{"compound": "C44H24N4", "space_group": "P-1, no. 2", "method": "r2SCAN+rVV10 shifted to the HSE06 gap", "direct contribution to the absorption coefficient at 589 nm [per μm]": 16}
{"compound": "Cs2Au2PaTe4", "space_group": "C2/m, no. 12", "method": "r2SCAN+rVV10 shifted to the HSE06 gap", "computed E_onset − Eg [eV]": 0.29, "direct contribution to the absorption coefficient at 589 nm [per μm]": 0.31}
{"compound": "Ta2Co2In", "space_group": "P4/mbm, no. 127", "method": "DFT (r2SCAN)", "Weiss constant θ [K]": -255}
{"compound": "Ti2Pd8Au", "space_group": "C2/m, no. 12", "method": "DFT (r2SCAN)", "principal EFG component Vzz at the Au site [×10²¹ V/m²]": -6.42, "EFG asymmetry (Au)": 0.69}